First-principles data

transition-state theory on rev-vdW-DF2//r2SCAN+rVV10 (no better than guessing on published processes) run on clean TiN(100) vs. a-SiO2 with 4.1 OH/nm², initial uptake of tricarbonyl(trimethylenemethane)ruthenium after the inhibitor butylphosphonic acid (100 Pa; a full layer wherever it stays), at 10 Pa precursor (remark: this method missed its lab check on sticking probabilities; first steps on ideal surfaces, not a film's selectivity; one patch of a glass that a learned potential made; the reference surface relaxed to a lower form; the slab has a lower form; this approach missed its lab check on selectivity; uptake on SiO2 may be too high; uptake on TiN(100) may be too low) finished: log₁₀ of the uptake selectivity ratio, TiN(100) over SiO2, at 150 °C = -93.3, log₁₀ of the uptake selectivity ratio, TiN(100) over SiO2, at 250 °C = -75.6, log₁₀ of the uptake selectivity ratio, TiN(100) over SiO2, at 350 °C = -63.6